- AlTi₂W (P4/mmm, tetragonal), Zn-for-Al substitution (Zn_Al), substitution level 1/8: PBEsol energy of substitution 0.55 eV
- CoSnZn(100) slab (Ama2, orthorhombic), film 10.3 angstroms in thickness: r2SCAN+rVV10 work function Φ 4.62 eV